When the (100) surface plane of TaTi3 (space group #44) (4.2-Å-thick slab) is calculated with EAM (force field), the surface energy γ is 1.71 J m-2. When the (11-20) surface plane of Pd3Fe (space group #166) (4.1-Å-thick slab) is calculated with SevenNet-l3i5 (machine-learned potential), the surface energy γ is 1.33 J m-2. When the (100) surface plane of Nb2TaC3 (space group #129) (6.3-Å-thick slab) is calculated with r2SCAN+SOC, the surface energy γ is 3.30 J m-2. We ran HISS on the (11-20) surface plane of Co3MoSi5 (space group #156) (5.7-Å-thick slab) (remark: doubtful: it includes the strain energy of another functional's geometry) and found that its surface energy γ is 2.39 J m-2. We ran DFT-HSE06 on the (110) surface plane of Sn3Pd4Mg2 (space group #12) (7.8-Å-thick slab) (remark: doubtful: it includes the strain energy of another functional's geometry) and found that its surface energy γ is 0.97 J m-2. We ran DFT-PBEsol on the (11-20) surface of Sc4GaC2Sb (space group P-6m2) (6.6 Å film) and found that its surface energy γ is 1.43 J m-2. We ran optPBE-vdW on the (10-10) surface plane of Mo3Ti3Ge2Si (space group #189) (18.1-Å-thick slab) (remark: doubtful: it includes the strain energy of another functional's geometry) and found that its surface energy γ is 2.09 J m-2. We ran DFT-r2SCAN on the (11-20) surface of CrIr2Pd (space group R-3m) (13.4 Å film) and found that its surface energy γ is 2.66 J m-2.